{"formula": "CeAcB12", "sg": "P4/mmm", "xc": "r2SCAN meta-GGA", "occupation n_5d per Ce atom": 1.6, "occupied Ce 5d band centre relative to E_F [eV]": -4.68, "occupation n_4f per Ce atom": 1.3, "occupied Ce 4f band centre relative to E_F [eV]": -0.57, "occupation n_6d per Ac atom": 1.7, "occupied Ac 6d band centre relative to E_F [eV]": -5.55}
{"formula": "Pd3Ag2Sn", "sg": "Cmmm", "xc": "r2SCAN meta-GGA", "average interband ε₂ between 800 and 2500 nm": 31}